DFT results

| Compound | Space group | Theory | Near-Fermi-level density of states (DOS, window half-width ≈ 0.2 eV) [states/eV per atom] | Average band velocity magnitude at EF [10⁵ m/s] |
|---|---|---|---|---|
| TiNbSb | I4mm | r²SCAN+SOC | 0.558 | 3.889 |